With r2SCAN+rVV10, we obtain for 2H-molybdenum diselenide (temperature: 300 K) a median phonon mean free path for heat conduction of 120 nm, a median speed of heat-carrying phonons of 2.9 km/s and a median lifetime of heat-carrying phonons of 30 ps.

With r2SCAN+rVV10, we obtain for zinc phosphorus trisulfide in C2/m (temperature: 300 K) a median phonon mean free path for heat conduction of 35 nm, a median speed of heat-carrying phonons of 2.8 km/s and a median lifetime of heat-carrying phonons of 8.6 ps.

Calculations on MgSe2O5 in Pbcn (at 600 K) with r2SCAN meta-GGA yield a median phonon mean free path for heat conduction of 10 nm, a median speed of heat-carrying phonons of 2.3 km/s and a median lifetime of heat-carrying phonons of 4.3 ps.

With r2SCAN meta-GGA, we obtain for Ba₃LaInO₆ in R3̄c (temperature: 600 K) a median phonon mean free path for heat conduction of 9.6 nm, a median speed of heat-carrying phonons of 2.3 km/s and a median lifetime of heat-carrying phonons of 3.7 ps.

Calculations on zinc metagermanate in C2/c (temperature: 300 K) with r2SCAN meta-GGA yield a median phonon mean free path for heat conduction of 37 nm, a median speed of heat-carrying phonons of 3.2 km/s and a median lifetime of heat-carrying phonons of 8.3 ps.

With r2SCAN meta-GGA, we obtain for Sr₂PtSnO₆ in P2₁/c (temperature: 600 K) a median phonon mean free path for heat conduction of 8.9 nm, a median speed of heat-carrying phonons of 2.9 km/s and a median lifetime of heat-carrying phonons of 2.9 ps.

With r2SCAN meta-GGA, we obtain for MgZnS₂ in Pmn2₁ (temperature: 600 K) a median phonon mean free path for heat conduction of 54 nm, a median speed of heat-carrying phonons of 2.7 km/s and a median lifetime of heat-carrying phonons of 19 ps.

With r2SCAN meta-GGA, we obtain for Sc2TiO5 in Cmc21 (at 600 K) a median phonon mean free path for heat conduction of 21 nm, a median speed of heat-carrying phonons of 4.2 km/s and a median lifetime of heat-carrying phonons of 3.7 ps.